* Rb2InGe4As7 (space group P21/m, monoclinic): r²SCAN+rVV10 elastic shear modulus 19 GPa, Young's modulus 46 GPa
* V2BC (space group Cmcm, orthorhombic): r2SCAN net magnetic moment μ 0.0 μB per atom
* Ti4Al (space group P21/m): r2SCAN mass density 4.30 g/cm3, signed distance to the hull of all other phases (positive above) 25 meV atom⁻¹, cohesive energy 4.67 eV atom⁻¹, D(EF) 0.81 per eV per atom
* BaIn2Te4 (space group Cccm, orthorhombic): r²SCAN+rVV10 with the gap of HSE06, with independent particles highest principal refractive index n_max (λ → ∞) 2.92, single-oscillator energy E0 4.2 eV